Computed values

| formula | symmetry | system | functional | remark | result |
|---|---|---|---|---|---|
| amorphous In-Ga oxide (In:Ga = 2:1) | - | O atom (bonded to 3 In and 1 Ga; 3.01 Å from the defect) at an O vacancy (charge +2; the missing O was bonded to 1 In and 2 Ga; nearest metals Ga at 2.1 Å, In at 2.2 Å, Ga at 2.6 Å, Ga at 2.8 Å and In at 3.6 Å) | r²SCAN | such values missed their lab check; a learned potential made the glass; includes a lasting rearrangement of the glass | electric quadrupole coupling constant C_Q of the O-17 nucleus -3.19 MHz; η (EFG) 0.57 |
| CdTe (F-43m) with Al on 1.56% of the Cd sites (2.3×10²⁰ cm⁻³) | - | periodic array of neutral dopants, at the undoped r2SCAN+rVV10 lattice, no spin-orbit coupling | TASK on r2SCAN geometries | not checked against measurements | EF − EC (undoped host with the same number of electrons in jellium) 0.665 eV |
| o-HfO2 | Pca21 | Mg_Hf-Mg_Hf pair, charge -1, spin 1/2, about C1 symmetry, nucleus: Hf with 7 O at 2.04 to 2.50 Å, 3.25 Å from the atom with the most spin | r2SCAN on HSE06 geometries | this charge is never the stable one; the electron may be partly the host's own; the isotropic part lacks core polarization | isotropic hyperfine coupling constant of ¹⁷⁷Hf -1.74 MHz; axial part (A∥ − A_iso)/2 of the ¹⁷⁷Hf hyperfine tensor 2.18 MHz |
| AsH3 on GaN(0001) with 75% of top Ga sites capped by NH2 and 25% by NH3 | - | coverage 0.95 per nm², intact | rev-vdW-DF2//r2SCAN+rVV10 | not checked against measurements; the slab has an unscreened polarization field | binding energy to the surface (negative if bound) -0.19 eV |
| RuSi | Pm-3m | isolated 1.86 nm thick (110) slab, 9 atomic layers | RPBE on rescaled r2SCAN geometries | - | DOS at EF 0.281 states/(eV atom) |
| reaction of H3PO4 with AlCl2(H2O)–AsH2 (model compound for AlAs) that cleaves the Al–As linkage in aqueous solution | - | 3 further explicit waters, etchant at 1 mol/L, a path on which the metal first binds the new group | LC-ωPBE-D3(BJ)/SMD//B3LYP-D4 | this method missed its lab check; includes the metal's uptake of water; the metal may hold too few waters | relative free energy of the product complex (PC) at 25 °C, with the sum of the isolated reactants set to zero -111.9 kJ mol⁻¹ |
| the gas-phase dissociative ionization e⁻ + Ge(hmds)2 → Ge(hmds) + hmds⁺ (rearranged) + 2 e⁻ | - | hmds: bis(trimethylsilyl)amido | r2SCAN-D4//ωB97X-D3(BJ) | not checked against measurements | reaction threshold energy from thermochemistry at 0 K 9.10 eV |
| clean MgO(100) surface | - | ordered monolayer of the phosphonic acid C6H7O3P (R-PO(OH)2 → RPO3H* + H*, R = phenyl, H* on a surface anion), 4.55 molecules per nm², 2 per cell | rev-vdW-DF2 | protons moved, so the layer isn't quite the equation's product; the molecules pull a cation off the surface, and may etch it | average number of molecule–surface bonds 4 per molecule; mean bond length between adsorbate O and surface Mg 2.14 Å |
| gas-phase dissociative ionization e⁻ + LaEt2(OH) → LaEt2⁺ + OH + 2 e⁻ | - | - | ωB97M-V//ωB97X-D3(BJ) | not checked against measurements | reaction threshold energy from thermochemistry at 0 K 10.02 eV |
| conversion of adsorbed C5H4Et and one O adatom into the adsorbates cyclo[C(CHCH3)CHCHCHCH] and OH on Rh(100) | - | - | RPBE//rev-vdW-DF2 | not checked against measurements | surface reaction energy ΔE, each adsorbate in its own cell -0.32 eV |
| gallium on the aluminum site near the interface of a-Al2O3 on a-InGaZnO4 | - | 4.9 Å into the amorphous Al2O3 from interface 2, at a site bonded to 5 O | TASK | one site in one model; shallow levels aren't counted | stable charge q between the valence and conduction band edges of a-InGaZnO4 0.00 e |
| amorphous GaZnO_x (Ga/Zn = 1/2) | - | H atom (neighbours Ga at 1.60 Å (which has 3 O), Zn at 1.82 Å (3 O); nearest O at 2.64 and 2.66 Å) at an O vacancy holding one H (charge 0; as H on metal; the missing O was bonded to 2 Ga and 1 Zn; nearest metals Zn at 1.6 Å, Ga at 2.0 Å, Ga at 2.6 Å, Ga at 3.2 Å and Zn at 3.2 Å) | r²SCAN | not checked against measurements; a learned potential made the glass; it may ionize in a larger cell; this form is never the stable one in HSE06 | Fermi contact term of the ¹H hyperfine interaction 6.6 MHz; smallest-magnitude principal value of the ¹H hyperfine tensor 5.5 MHz; principal value of A(¹H) with the second-largest magnitude 5.8 MHz; principal ¹H hyperfine coupling constant of greatest magnitude 8.4 MHz |
| bare (11-20)-oriented 4H-SiC | - | etch step Br2(g) → Br (on 1 C and 1 Si) + Br (on 1 Si) (Br2 breaking its Br-Br bond), 1.07 nm² cell | HSE06-D3(BJ)//r2SCAN+rVV10 | not checked against measurements | activation barrier relative to the adsorbed state -0.01 eV; ETS relative to the separated reactants -1.41 eV; reverse reaction barrier 0.94 eV |
| Ta2AlC | P63/mmc | one N atom captured by the Ta monovacancy, N next to 3 Al and 1 Ta, including the vacancy's formation, N taken from NH3 with release of H2, removed Ta referred to the pure element | r²SCAN | not checked against measurements; a site further from the vacancy may bind it more | E_sol (no ZPE) 3.41 eV; E_sol (with ZPE) 3.00 eV |
| reaction in water from reactants H3PO4 and SiF2(OH)(CH2SiH3) to products SiH3(CH3) and SiF2(OH)(OP(O)(OH)2) | - | undissociated molecules at 1 mol/L in pure water, no explicit solvent | r2SCAN-D4/SMD//B3LYP-D4 | checked against only a few measurements | reaction free energy at 25 °C -71.5 kJ mol⁻¹ |
| slab of Ge(111) whose top-layer atoms are each capped with one H | - | etch step (*Ge)SiH2F → *GeF + SiH2(g) (SiH2 leaving), 1.25 nm² cell | RPBE//r2SCAN+rVV10 | r2SCAN+rVV10 missed its lab check on desorption; other bonds change too | ΔE for the reaction giving separated products 3.17 eV |